At the r2SCAN with HSE06 band edges level, Li on Mg's site in ilmenite-type MgSnO3 in R-3 shows a (0/-) defect level above the top of the valence band of 1.42 eV and a (0/-) defect level below the bottom of the conduction band of 3.09 eV.